DFT results

[BEEF-vdW] FeSi-type AlPt, point defect Cu_{Al}, 1 in every 16 substituted (remark: doubtful: it includes the strain energy of another functional's geometry): substitution energy = 1.87 eV